beta-Ga₂O₃, substitutional Be impurity at the Ga site paired with H at an interstitial site, charge +1, spin 1/2, on the Ga site with 4 O at a mean 1.84 Å, about C1 symmetry, nucleus: Ga with 4 O at 1.82 to 1.87 Å, 3.36 Å from the atom with the most spin by HSE (remark: the isotropic part lacks core polarization) -> isotropic ⁶⁹Ga hyperfine coupling a -26.1 MHz, axial ⁶⁹Ga hyperfine coupling b (A∥ = a + 2b) 0.45 MHz
lone Bi adatom at a step of Rh(100) whose edge runs along a close-packed row by transition-state theory on RPBE with PBEsol's prefactor (remark: the same calculation in r2SCAN+rVV10 missed its lab check on barriers) -> rate per path of hopping along the step's foot (25 °C) 58000 s⁻¹, rate per path of hopping along the step's foot (100 °C) 1.9e+06 s⁻¹, rate per path of hopping along the step's foot (250 °C) 1.1e+08 s⁻¹, rate per path of hopping along the step's foot (400 °C) 9.6e+08 s⁻¹
the reaction Ni(tmeda)Cl* + Al(CH3)3Cl* → Ni(tmeda)(CH3)Cl* + Al(CH3)2Cl* on Al-terminated NiAl(100), tmeda: tetramethylethylenediamine by rev-vdW-DF2 (remark: this method puts whole depositions too far uphill; a bond is so stretched that an adsorbate may be little more than its pieces) -> reaction energy (each species adsorbed separately) 0.58 eV
pristine Pd(111), surface Pd atom (bonded to 9 Pd, and to Cl of the adsorbate; 0.1 Å above the adsorbate-free surface's top heavy atom; one of 6 alike) beside the adsorbed product of the step TiCl4 → TiCl3* + Cl*, 0.95 nm⁻² coverage by PBEsol ΔSCF on r2SCAN+rVV10 geometries (remark: its lab check passed, but had no case like this; the product may have lower forms) -> core-level Pd 3d5/2 binding energy (from the Fermi level, calibrated to one measured line) 334.86 eV, core-level Pd 3d5/2 binding-energy shift (relative to the substrate's own line) -0.23 eV
gaseous Y(EtCp), name: (ethylcyclopentadienyl)yttrium by binary-encounter-Bethe (BEB) theory on G0W0 levels//ωB97X-D3(BJ) (remark: not checked against measurements; a ground state's spin is unsure) -> total electron-impact ionization cross section at 8 eV 2.67 Å², total electron-impact ionization cross section at 10 eV 4.55 Å², total electron-impact ionization cross section at 12 eV 6.31 Å², total electron-impact ionization cross section at 15 eV 9.13 Å², total electron-impact ionization cross section at 20 eV 13.9 Å², total electron-impact ionization cross section at 30 eV 19.9 Å²
bilayer of GaSe-type GaInS2 (S-Ga-In-S from the bottom) on ZrS2 in AbC CbbC stacking, stacking notation starts at the bottom, capitals mark anions, common in-plane lattice imposed on the layers by HSE06-D3(BJ) on r2SCAN+rVV10 geometries (remark: not checked against measurements; sensitive to the layer spacing, which this method didn't relax) -> energy relative to AbC AccA stacking 103.21 meV per unit cell
reaction [Sn(NH₃)(H₂O)₄]²⁺ + NH₃ ⇌ [Sn(NH₃)₂(H₂O)₂]²⁺ + 2 H₂O in aqueous solution by ωB97M-V/SMD//B3LYP-D4 with 12 explicit outer waters (remark: this method missed its lab check; the method's mean absolute error on like measurements is 2.5 log units) -> log10 of the binding constant at 25 °C 4.3, standard Gibbs energy of reaction at 25 °C -24.3 kJ/mol
quartz-type GeO₂, substitutional N impurity at the O site paired with a substitutional P impurity at the Ge site, charge 0, atom: N with 1 P at 1.54 Å and 1 Ge at 1.76 Å, part of the defect by r2SCAN ΔSCF (remark: such values missed their lab check) -> core-level N 1s binding-energy shift (relative to N on O's site at charge -1) 1.36 eV, initial-state part of the N 1s shift (relative to N on O's site at charge -1) 0.86 eV, final-state (screening) part of the N 1s shift (relative to N on O's site at charge -1) 0.50 eV
Mg3CdTe4 (space group P-43m), Br on Te's site, an ordered alloy by r2SCAN+rVV10 (remark: this charge state isn't settled) -> Bader charge of the Br atom (defect charge +1) -0.91 e, Bader charge of the Br atom (defect charge -1) -0.93 e
HfO₂ (polar orthorhombic, No. 29) doped with La and Nb on 6.25% and 6.25% of the cation sites respectively, Hf₂₈La₂Nb₂O₆₄ SQS (one configuration), (001) film strained biaxially by +2%, collective polarization reversal with role reversal of polar and spacer layers by r2SCAN+rVV10 (remark: this method missed its lab check; the path passes a structure below both polar states; real films switch at far lower fields) -> intrinsic coercive field from the path's steepest slope (forward) 22.7 MV/cm, intrinsic coercive field from the path's steepest slope (backward) 19.2 MV/cm
amorphous MgSiO₃ with one added Ir atom, q = +1 e, averaged over the simulation cells by r²SCAN (remark: a learned potential made the glass) -> Bader charge of Ir (at the transition state of migration) 0.45 e, net spin moment (at the transition state of migration) 2 μB, distance from Ir to its nearest atom (at the transition state of migration) 1.97 Å, strain energy of the glass (at the transition state of migration) 1.61 eV
reactant complex of the gas-phase reaction MoCp2 + SiH(OSiH3)3 → MoH(Si(OSiH3)3)Cp2, triplet; second reactant: a molecular model of a hydride; surface modeled: silica by ωB97M-V//ωB97X-D3(BJ) (remark: not checked against measurements) -> enthalpy at 298 K relative to the separated reactants -23.6 kJ/mol
reaction cyclo[C(CC)CHCHCHCH]* → CHCHCHCHCCC* on Mo(110) precovered with 10.7 O per nm², in-plane cell area 1.12 nm² by optB88-vdW//rev-vdW-DF2 (remark: the same calculation in rev-vdW-DF2 missed its lab check on clean surfaces' barriers; the layer rearranges into a higher form than its reference, and a lower one may exist; the layer has a lower arrangement that the search missed; the barrier may be far too high, as the path may not begin at the reactant's lowest pose) -> activation barrier from the adsorbed reactant 1.44 eV, reverse activation barrier from the adsorbed product 0.88 eV
V_O near the interface of amorphous Al₂O₃ deposited on monolayer MoS₂, 3.8 Å deep in the a-Al₂O₃ layer measured from interface 2, bonded to 3 Al by r2SCAN+rVV10 (remark: one site in one model; one charge is only metastable; not converged with the cell's size; the same calculation in HSE06 missed its lab check) -> transition level above valence band of monolayer MoS2 (+1/0) 2.19 eV
tetragonal HfO₄Si (space group I4₁/amd, no. 141), substitutional Y impurity at the Hf site paired with H at an interstitial site, charge +1, spin 1/2, about C1 symmetry, nucleus: Si with 4 O at 1.60 to 1.68 Å, 1.68 Å from the atom with the most spin by HSE (remark: the isotropic part lacks core polarization) -> principal ²⁹Si hyperfine value (smallest in size) 20.3 MHz, principal ²⁹Si hyperfine value (middle in size) 22.0 MHz, principal ²⁹Si hyperfine value (largest in size) 23.1 MHz
non-crystalline In–Ga–Zn oxide with [In]:[Ga]:[Zn] = 2:1:2, Zn atom (bonded to 4 O at 1.93 to 2.04 Å), quenched, defect-free, sample ID 6 by LAK on r2SCAN geometries (remark: such values missed their lab check; a learned potential made the glass) -> quadrupole coupling C_Q of ⁶⁷Zn 21.4 MHz
aqueous Si-N bond scission in Si(OH)F₂-NHSiH₃ (a cluster representing silicon nitride) by H₃PO₄ in the presence of H₃O⁺, with 3 extra water molecules treated explicitly, 1 mol L⁻¹ preassembled etchant, via an associative pathway by ωB97M-V/SMD//B3LYP-D4 (remark: this method missed its lab check; no saddle was found, so a constrained structure stands in for it) -> Gibbs energy of the third transition state relative to the separated reactants (Si-N breaks, 25 °C) 21.4 kJ/mol
amorphous In-Ga-Zn oxide (In:Ga:Zn = 2:1:1), O atom (of a hydroxyl; neighbours In at 2.08 Å (which has 6 O), In at 2.29 Å (6 O), In at 2.51 Å (7 O); H at 0.982 Å; 0.98 Å from the defect) at interstitial H (charge +1; as a hydroxyl; nearest metals Zn at 2.5 Å, In at 2.5 Å, Ga at 2.7 Å, In at 2.7 Å and In at 2.9 Å), 1 eV broadening, energy scale calibrated to ZnO's measured peak by LAK with a full core hole on r2SCAN geometries (remark: such values missed their lab check; a learned potential made the glass; includes a lasting rearrangement of the glass) -> onset of the O K-edge absorption (where the cross-section reaches 0.25 Mb) 533.34 eV, centroid of the O K-edge absorption (over 528 to 548 eV) 539.43 eV, peak energy of the O K-edge absorption (1st of 2 peaks) 535.1 eV, peak energy of the O K-edge absorption (2nd of 2 peaks) 537.7 eV
wurtzite AlN, substitutional Mg impurity at the Al site paired with the Al vacancy, charge 0, spin 1, about Cs symmetry, nucleus: N with 3 Al at 1.88 to 1.90 Å, 3.56 Å from the atom with the most spin, mean of 2 alike by PBEsol on HSE06 geometries (remark: the ground state is unsure; may be spin-contaminated) -> isotropic ¹⁴N hyperfine coupling a 9.60 MHz, axial ¹⁴N hyperfine coupling b (A∥ = a + 2b) 15.7 MHz, quadrupole coupling eQVzz/h of ¹⁴N 4.93 MHz, net spin on the atom (in its Voronoi cell) 0.708 electrons
interstitial In near the interface of amorphous HfO2 on amorphous InGaZn4O7, 0.4 Å into the amorphous HfO2 from interface 1, bonded to 4 O at charge +3, bonded to 3 O at charge +1 by HSE (remark: one site in one model; its depth differs with its charge) -> net spin moment (charge state +3) 0.00 μB, length of the In atom's shortest bond, to O (charge state +3) 1.996 Å, intrinsic atomic orbital (IAO) charge of the In atom (charge state +3) 1.16 e
interstitial F atom in the vicinity of the a-Al₂O₃/a-InGaZn₄O₇ interface, site in a-Al₂O₃ at 3.7 Å from interface no. 1, coordinated by 1 Al in the +1 state and by 2 Al in the -1 state by HSE (remark: one site in one model; the glass itself may hold the carrier; includes a wider rearrangement of the stack; involves a charge at which the stack's own anions bond to each other; the defect moves or rebonds away from this site; its depth differs with its charge; this method missed its lab check) -> transition level above valence band of amorphous InGaZn4O7 (+1/-1) 0.90 eV, transition level below conduction band of amorphous InGaZn4O7 (+1/-1) 1.57 eV, transition level above valence band of amorphous Al2O3 (+1/-1) 0.96 eV, transition level below conduction band of amorphous Al2O3 (+1/-1) 4.47 eV
non-crystalline In–Ga–Zn oxide with [In]:[Ga]:[Zn] = 1:3:6, O atom (bonded to 1 In and 2 Ga; 2.80 Å from the defect) at interstitial H (charge -1; as a hydroxyl; nearest metals Zn at 2.4 Å, Zn at 2.4 Å, Ga at 2.6 Å, In at 2.7 Å and Ga at 3.0 Å) by LAK on r2SCAN geometries (remark: such values missed their lab check; a learned potential made the glass; metals trap two of the electrons, and in HSE06 such forms are almost never as stable as charge +1; includes a lasting rearrangement of the glass) -> quadrupole coupling C_Q of ¹⁷O 4.70 MHz
hydroxylated (1̄11) face of monoclinic-phase ZrO₂ bearing 4.5 bridging OH groups per square nanometer, C atom (bonded to 2 F and C, and to O of the surface) of intact adsorbed hexafluorobutadiene, 0.75 nm⁻² coverage by HSE06 ΔSCF on r2SCAN+rVV10 geometries (remark: not checked against measurements) -> core-level C 1s binding-energy shift (relative to C bonded to 2 F and C in gaseous C4F6) -0.40 eV
ZnF₂(110), ligand transfer F* + NbCl5 → Cl* + NbFCl4, which hands Cl to a top Zn atom (originally bonded to 5 F), surface area of 1.65 nm² per cell by RPBE//r2SCAN+rVV10 (remark: not checked against measurements; the product has a lower form) -> reaction energy (from the most strongly bound state found to the separated products) 0.23 eV
gaseous ScCl3(PMe3)⁻, doublet, anion of: trichloro(trimethylphosphine)scandium by ωB97X-D3(BJ) -> highest Hirshfeld spin population on one Cl atom 0.03, Hirshfeld spin population on the trimethylphosphine ligand 0.13
tetragonal Al₂Cu (space group I4/mcm, no. 140), C16, tension ∥ [001], all other σij = 0 by r²SCAN -> distance between the Cu-Cu neighbours that the load stretches most (at 0% tensile strain) 2.403 Å, distance between the Cu-Cu neighbours that the load stretches most (at 1% tensile strain) 2.427 Å, distance between the Cu-Cu neighbours that the load stretches most (at 2.5% tensile strain) 2.463 Å, distance between the Cu-Cu neighbours that the load stretches most (at 5% tensile strain) 2.523 Å, distance between the Cu-Cu neighbours that the load stretches most (at 5.6% tensile strain) 2.539 Å, distance between the Cu-Cu neighbours that the load stretches most (at 6.2% tensile strain) 2.554 Å
amorphous Ga-Zn-O with Ga:Zn = 2:1, O atom (neighbours Ga at 1.80 Å (which has 4 O), Ga at 1.81 Å (4 O), Zn at 1.94 Å (4 O); 2.79 Å from the defect) at an O vacancy (charge +2; the missing O was bonded to 2 Ga and 1 Zn; nearest metals Zn at 2.2 Å, Ga at 2.7 Å, Ga at 3.3 Å, Ga at 3.5 Å and Zn at 3.5 Å), 1 eV broadening applied, energy calibrant: measured ZnO peak by r2SCAN with a full core hole (remark: such values missed their lab check; a learned potential made the glass) -> onset of the O K-edge absorption (where the cross-section reaches 0.25 Mb) 532.78 eV, centroid of the O K-edge absorption (over 528 to 548 eV) 538.94 eV, peak energy of the O K-edge absorption (1st of 3 peaks) 536.7 eV, peak energy of the O K-edge absorption (2nd of 3 peaks) 537.9 eV, peak energy of the O K-edge absorption (3rd of 3 peaks) 542.6 eV
reaction Ni(EtCp)2* → Ni(EtCp)* + (EtCp)* on Ni/Si-terminated NiSi(111) precovered with 5.2 Cl per nm², in-plane cell area 1.54 nm² by harmonic transition-state theory on RPBE//rev-vdW-DF2 (remark: the layer rearranges into a higher form than its reference, and a lower one may exist; the search may have missed a lower arrangement of the layer; a lower path may have been missed; DFT didn't follow the whole path; the saddle is mainly another motion than the bond's breaking; may be too fast, as any rise to the separated fragments isn't counted; the reactant is unbound in this method, so this means little) -> log10 of the forward rate constant in s⁻¹ (200 °C) -3.8, log10 of the forward rate constant in s⁻¹ (300 °C) -1.0, log10 of the forward rate constant in s⁻¹ (400 °C) 1.0
H-terminated Si₀.₅Ge₀.₅(100)-(2×1) with one H per dimer atom, etch step (*Ge)SiH3 + *Ge-H → *Ge + *Ge + SiH4(g) (SiH4 leaving, with a neighbour's H; once the site has reacted with 2 H2), Si center with bond distances of 1.48, 1.48 and 1.49 Å to H and 2.39 Å to Ge before reaction, 2.39 Å bond cleaved, 1.22 nm² simulation cell by HSE06-D3(BJ)//r2SCAN+rVV10 (remark: r2SCAN+rVV10 missed its lab check on barriers; one random arrangement of the alloy) -> activation barrier 1.57 eV
4H-CSi (space group P6₃mc, no. 186), substitutional vanadium impurity at the Si site paired with the C vacancy, 4H polytype, charge 0, spin 1/2, on the hexagonal site of C and the hexagonal site of Si, about Cs symmetry, nucleus: Si with 4 C at 1.87 to 1.89 Å, 5.17 Å from the atom with the most spin, mean of 2 alike by PBEsol on HSE06 geometries (remark: the isotropic part lacks core polarization) -> isotropic ²⁹Si hyperfine coupling a 6.54 MHz, axial ²⁹Si hyperfine coupling b (A∥ = a + 2b) 0.42 MHz
single Cl atom inserted into amorphous Ta₅₀Si₂₀N₃₀, in one cell, at the highest saddle of the easiest endless path, with nearby atoms Ta 2.50, Si 2.54, Ta 2.54, N 2.56, Si 2.60, Ta 2.62, N 2.65 Å away, without zero-point energy by PBEsol on rescaled r2SCAN geometries (remark: not checked against measurements; a site's energy may be too low, if the glass itself settled; a most stable site has a host atom moved to another place, and a lower one may have been missed; the chain of hops may not join up in DFT; for H in metallic glasses such barriers are mostly above the measured ones; a learned potential made the glass) -> activation energy of diffusion 2.95 eV
gaseous InCl2(hmds)⁻, doublet, anion of: (bis(trimethylsilyl)amido)dichloroindium by ωB97X-D3(BJ) -> Hirshfeld charge on the In atom 0.34 e, Hirshfeld charge on each Cl atom -0.38 e, Hirshfeld charge on the bis(trimethylsilyl)amido ligand -0.59 e, Hirshfeld spin population on the In atom 0.66, Hirshfeld spin population on each Cl atom 0.09, Hirshfeld spin population on the bis(trimethylsilyl)amido ligand 0.15